Calculated properties

DD-r2SCANH with spin-orbit coupling predicts that ZnBeSi2N4 [I-4] has an excess of the smallest direct bandgap over the fundamental bandgap at the DD-r2SCANH level of 0.17 eV. DD-r2SCANH with spin-orbit coupling predicts that HgZnSn₂P₄ [I4̄, no. 82] has an excess of the smallest direct bandgap over the fundamental bandgap at the DD-r2SCANH level of 0.00 eV.